Computed values

When the yttrium nickel fluoride Y2NiF8 (space group C2/m) is calculated with HSEsol, the largest single-site spin moment (m_max) is 1.788 μ_B.

We ran r2SCAN meta-GGA on a manganese-for-magnesium substitution (Mn(Mg)) in trirutile-type Ta2MgO6 (site fraction 1/4) (remark: doubtful: differences from other cells or methods may come from unequal k-meshes, smearings or other settings) and found that its largest single-site spin moment (m_max) is 4.277 μ_B.